DFT results

compound & case & functional & Ta-Cl distance in the transition state (breaking bond) [Å] & magnitude of the transition state's imaginary frequency (rigid slab) [cm-1] & net Bader charge on the adsorbate in the transition state [e] & zero-point correction to the forward barrier [eV] \\
\hline
decomposition of Ta(CH₃)₃Cl₂* to Ta(CH₃)₃Cl* + Cl* over aluminum-terminated Al₃Ta(110) with preadsorbed tantalum (17.9 atoms/nm²) & in-plane cell area 1.4 nm² & rev-vdW-DF2 & 3.19 & 18 & -1.65 & 0.03 \\